First-principles data

compound	space group	case	functional	remark	result
TaBa2O4	I4/mmm	-	BEEF-vdW	-	density of states N(E) averaged over approximately EF ± 0.4 eV 0.346 states/eV per atom
V2CoPd	P4/mmm	Ag substituting for Pd, 1 in 8	DFT-HSE06	-	density of states N(E) averaged over approximately EF ± 0.4 eV 0.667 states/eV per atom
BiIn2Ca	P4/mmm	neutral calcium-on-bismuth antisite (CaBi), 32-atom host supercell	HSE12	-	density of states N(E) averaged over approximately EF ± 0.4 eV 0.365 states/eV per atom
Sc4Sb3Se	Pmm2	neutral Sc-on-Sb antisite (site 1 of 3), 32-atom cell	SOGGA	-	density of states N(E) averaged over approximately EF ± 0.4 eV 0.657 states/eV per atom
MgSn2	R32	-	DFT (LDA)	doubtful	density of states N(E) averaged over approximately EF ± 0.4 eV 0.416 states/eV per atom
A15 IrV3	-	-	vdW-DF-cx	-	density of states N(E) averaged over approximately EF ± 0.4 eV 0.827 states/eV per atom
Mo4Co3	P6/mmm	V substituting for Mo (14-fold site), 25% V	DFT-HSE06	doubtful	density of states N(E) averaged over approximately EF ± 0.4 eV 0.593 states/eV per atom
ZnNiPtTi	I-4m2	neutral platinum vacancy (VPt), 32-atom host supercell	HSEsol	doubtful: the average over energy may be far from the value at the Fermi level itself, and can even change the other way	density of states N(E) averaged over approximately EF ± 0.4 eV 0.297 states/eV per atom
gamma-MoC	-	silver replacing molybdenum (AgMo), 1 of 18 replaced	MS-B86bl	-	density of states N(E) averaged over approximately EF ± 0.4 eV 0.288 states/eV per atom
MoTaS3Se	P-3m1	-	r2SCAN+SOC	-	density of states N(E) averaged over approximately EF ± 0.4 eV 0.305 states/eV per atom
Zn5CuIr2	I4/mmm	palladium replacing iridium (PdIr), 1 of 8 replaced	r2SCAN-L	-	density of states N(E) averaged over approximately EF ± 0.4 eV 0.348 states/eV per atom
Hf8Al4CN3	P-3m1	neutral N vacancy (site 1 of 2), 48-atom cell	MVS	-	density of states N(E) averaged over approximately EF ± 0.4 eV 0.347 states/eV per atom
CuF3	Im-3	neutral copper self-interstitial (Cu_i), 32-atom host supercell	DFT-r2SCAN	-	density of states N(E) averaged over approximately EF ± 0.4 eV 0.438 states/eV per atom
ScNi2Ga	Fm-3m	neutral Ni-on-Sc antisite, 32-atom cell	DFT-HSE06	-	density of states N(E) averaged over approximately EF ± 0.4 eV 0.438 states/eV per atom
ZnCu4La2Si3	C222	aluminum replacing silicon (AlSi) (4-fold site), 1 of 9 replaced	DFT-r2SCAN	-	density of states N(E) averaged over approximately EF ± 0.4 eV 0.414 states/eV per atom
Mo4NbTa2Ti	R-3m	-	rev-vdW-DF2	-	density of states N(E) averaged over approximately EF ± 0.4 eV 0.993 states/eV per atom
Al3AgTi2	C2/m	-	r2SCAN+SOC	-	density of states N(E) averaged over approximately EF ± 0.4 eV 0.480 states/eV per atom
ZnCu6Au5	Immm	-	DFT (LDA)	-	density of states N(E) averaged over approximately EF ± 0.4 eV 0.280 states/eV per atom
YNiZn11	P-1	-	r2SCAN+rVV10	-	density of states N(E) averaged over approximately EF ± 0.4 eV 0.345 states/eV per atom
V6WMo	P4/mmm	neutral V vacancy (site 3 of 3), 32-atom cell	HISS	-	density of states N(E) averaged over approximately EF ± 0.4 eV 0.945 states/eV per atom
Sn4PdPtCa2	Amm2	silver replacing palladium (AgPd), 1 of 4 replaced	DFT-r2SCAN	-	density of states N(E) averaged over approximately EF ± 0.4 eV 0.314 states/eV per atom
Zr2AuB2	Cmmm	-	r2SCAN+D3(BJ)-ATM	-	density of states N(E) averaged over approximately EF ± 0.4 eV 0.447 states/eV per atom
GaAg2Y3	P4/mmm	-	r2SCAN+rVV10	-	density of states N(E) averaged over approximately EF ± 0.4 eV 0.635 states/eV per atom
Nb3V2C2N3	P3m1	Ta substituting for Nb (site 1 of 3), 1 in 12	BEEF-vdW	-	density of states N(E) averaged over approximately EF ± 0.4 eV 0.537 states/eV per atom
AuPd14Mn	P4/mmm	neutral gold-on-palladium antisite (AuPd) (site 3 of 5), 32-atom host supercell	TASK	-	density of states N(E) averaged over approximately EF ± 0.4 eV 1.109 states/eV per atom; degree of spin polarisation around EF -24.71 %; total magnetic moment per cell 16.64 μB; maximum local spin moment 4.362 μB
Sn4GaAu5	P1	neutral tin-on-gold antisite (SnAu) (site 5 of 5), 30-atom host supercell	r2SCAN+rVV10	-	density of states N(E) averaged over approximately EF ± 0.4 eV 0.375 states/eV per atom
BaWO3	Pm-3m	-	DFT-PBEsol	-	density of states N(E) averaged over approximately EF ± 0.4 eV 0.340 states/eV per atom
Al4RhNi	P4/mmm	-	rSCAN	-	density of states N(E) averaged over approximately EF ± 0.4 eV 0.439 states/eV per atom; ΔH_mix relative to RhAl2 (Fm-3m) and NiAl2 (Fm-3m) 6.605 meV per atom
SnY4PTe2	P2/m	neutral phosphorus vacancy (VP), 32-atom host supercell	DFT (LDA)	-	density of states N(E) averaged over approximately EF ± 0.4 eV 0.368 states/eV per atom
TiAu2Sn	P4/mmm	-	r2SCAN+D3(BJ)+SOC	-	density of states N(E) averaged over approximately EF ± 0.4 eV 0.639 states/eV per atom
Mg6ZnAl	C2/m	neutral Mg-on-Al antisite, 32-atom cell	DFT-r2SCAN	-	density of states N(E) averaged over approximately EF ± 0.4 eV 0.359 states/eV per atom
ordered Hf1.5Zr0.5CN	P4mm	phosphorus replacing carbon (PC) (next to 5 Hf and 1 Zr), 1 of 8 replaced	optB88-vdW	-	density of states N(E) averaged over approximately EF ± 0.4 eV 0.234 states/eV per atom